Ca1 Pb1 Sn1 Sr1 Te4 [P2/m, No. 10] by DFT (LDA) (remark: doubtful: it includes the strain energy of another functional's geometry) => energy of mixing from SrCaSn2Te4 and SrCaPb2Te4 in the P2/m structure -3.009 meV/atom